| Crystal | System | Functional | Remark | Si–Cl distance (attacked atom to the molecule's Cl) [Å] |
|---|---|---|---|---|
| organosilicate glass (SiCOH) with one methyl group to three Si (modelled as Si30C10O55H30) | reaction Si-CH3 + HCl → Si-Cl + CH4 of one molecule with one Si-CH3 bond, at one 1.83 Å bond picked as typical, with the attacked Si bonded to 3 O and 1 C, and the leaving C to 3 H and 1 Si at angles of 110°, 110° and 112° to the bond, in the product | r2SCAN+rVV10 | the glass is a bond-switching model | 2.03 |
| OSG (SiCOH) with one methyl group per Si atom (modeled as Si22C22O33H66) | reaction Si-CH3 + HCl → Si-Cl + CH4 of one molecule with one Si-CH3 bond, at one 1.85 Å bond picked for a low transition state, with the attacked Si bonded to 2 O and 2 C, and the leaving C to 3 H and 1 Si at angles of 111°, 111° and 113° to the bond, in the product | r2SCAN+rVV10 | the glass is a bond-switching model | 2.05 |
| methyl-terminated OSG (SiCOH) with Me/Si ≈ 0.67 (Si27C18O45H54 cell) | reaction Si-CH3 + HCl → Si-Cl + CH4 of one molecule with one Si-CH3 bond, at one 1.84 Å bond picked as typical, with the attacked Si bonded to 3 O and 1 C, and the leaving C to 3 H and 1 Si at angles of 111°, 111° and 111° to the bond, in the product | r2SCAN+rVV10 | the glass is a bond-switching model | 2.04 |
| amorphous SiO2 with one OH group to six Si (modelled as Si36O75H6) | reaction Si-OH + HCl → Si-Cl + H2O of one molecule with one Si-OH bond, at one 1.62 Å bond picked for a low product, with the attacked Si bonded to 4 O, and the leaving O to 1 H and 1 Si at an angle of 124° to the bond, in the product | r2SCAN+rVV10 | the glass is a bond-switching model | 2.03 |
| amorphous Si36N22C28H54 (SiCN:H, [H] = 39 at.%) | reaction Si-CH3 + HCl → Si-Cl + CH4 of one molecule with one Si-CH3 bond, at one 1.87 Å bond picked as typical, with the attacked Si bonded to 4 C, and the leaving C to 3 H and 1 Si at angles of 111°, 111° and 112° to the bond, in the product | r2SCAN+rVV10 | the glass is a bond-switching model | 2.10 |